[HSEsol] ZnHg2Cd2Se5 [R3m]: electron effective mass = 0.05 m_0
[DFT (PBEsol)] Cd2MgPClI2 [Pm]: electron effective mass = 0.23 m_0
[DFT (PBEsol)] YRbSeTe [R3m]: electron effective mass = 0.48 m_0
[DFT (PBEsol)] GaInY4N6 [P2/m] (remark: doubtful): electron effective mass = 0.37 m_0
[DFT (PBEsol)] Ga3AlO4 [C2]: electron effective mass = 0.32 m_0
[MS-PBEl] BiHgRbBr3Cl3 [P1]: electron effective mass = 1.58 m_0
[HSE12s] AuRaOF [P4/nmm]: electron effective mass = 0.51 m_0
[r2SCAN+rVV10] HfCs2Cl4Br2 [I4/mmm] (remark: doubtful): electron effective mass = 1.66 m_0
[DFT (r2SCAN)] Zn2CdMgSe4 [P-42m]: electron effective mass = 0.14 m_0
[DFT (PBEsol)] Ba4AsSe2I [P2/m] (remark: doubtful: the gap is so narrow that the bands may be inverted): electron effective mass = 0.32 m_0
[WC] InBi2AsTa4O16 [P1] (remark: doubtful): electron effective mass = 2.20 m_0
[optPBE-vdW] AlAg2F5 [Immm]: electron effective mass = 0.56 m_0
[DFT (PBEsol)] Mg5CaSe6 [Cm]: electron effective mass = 0.20 m_0
[DFT (PBEsol)] Zn3HgMg2Se6 [P3m1]: electron effective mass = 0.07 m_0
[DFT (PBEsol)] Ac3LuO4Se2 [Cm]: electron effective mass = 0.40 m_0
[hybrid DFT (HSE06)] Cd2Zn2TeS3 [Cm]: electron effective mass = 0.16 m_0
[DFT (PBEsol)] Al4ScP3Se3 [Pmm2]: electron effective mass = 0.54 m_0
[DFT (PBEsol)] RbIn2BiI6 [R3]: electron effective mass = 0.99 m_0
[hybrid DFT (HSE06)] MgPbSe2 [P-3m1]: electron effective mass = 0.26 m_0
[DFT-LDA] Ti2CN4 [P-3m1]: electron effective mass = 1.22 m_0
[DFT (PBEsol)] Al6As5Sb [P-4m2] (remark: doubtful): electron effective mass = 0.26 m_0
[hybrid DFT (HSE06)] Al2BeSiN4 [I-42m]: electron effective mass = 0.36 m_0
[DFT (PBEsol)] MgPb3SeTe3 [Amm2]: electron effective mass = 0.13 m_0
[DFT (r2SCAN)] Ga5Al3Si4O20 [P1]: electron effective mass = 0.41 m_0